When Ag4Cu4Ge in I4/mmm is calculated with optB88-vdW (remark: doubtful: it includes the strain energy of another functional's geometry), the energy of mixing from Cu8Ge and Ag8Ge in the I4/mmm structure is 86.03 meV/atom.